Simulation summary

With PBEsol+D3(BJ), we obtain for Rb2KAsCl3F3 (space group No. 42) (remark: doubtful: it includes the strain energy of another functional's geometry) a ΔE$_{mix}$ vs. Fm$\bar{3}$m Rb$_2$KAsF$_6$ and Fm$\bar{3}$m Rb$_2$KAsCl$_6$ of 3.928 meV atom⁻¹.